Li4Mn3V(PO4)4 [Pm] | r2SCAN+U | magnetisation: 0.078 T
C₈H₁₆ [P2₁/c, no. 14] | r2SCAN+rVV10 shifted to the HSE06 gap | refractive index at 589 nm (perpendicular to the ab plane): 1.60 | refractive index at 589 nm (along a): 1.61 | refractive index at 589 nm (along b): 1.62
Na₂UW₂O₁₀ [P1̄, no. 2] | HSE06 | theoretical band gap: 4.11 eV
Ag₆OF₄ [Cc, no. 9] | r2SCAN | hole mass (normal to the ab plane): 1.1 m_e | hole mass (along a): 9.3 m_e | hole mass (along b): 9.9 m_e
Co₂FeSnO₆ [R3, no. 146] | r2SCAN+U shifted to the HSE06 gap | refractive index at 589 nm (across c): 2.40 | refractive index at 589 nm (along c): 2.35
NbMoS₄ [P6̄m2, no. 187] | r2SCAN+rVV10 | net magnetic moment: 0.00 μB/atom
TiCl4·5H2O [C2/c] | r2SCAN+rVV10 | formation energy: -1.32 eV/atom
Cu2MgSnTe4 [I-42m] | r2SCAN+rVV10 | bulk modulus: 50 GPa